Calculated properties

Formula, Case, Method, Remark, Initial-state W 4f CLS vs. the electrode-interior average [eV]
W(110)–amorphous Al2O3–W(110) junction with O added at an areal density of 6.2 nm⁻², "model's only W atom bonded to eight W, one Al and one O in the electrode in a stack", PBEsol on r2SCAN geometries, "atoms' shifts narrowly missed their lab check; one small model of the interface; the stack has a lower, rebuilt form", -0.09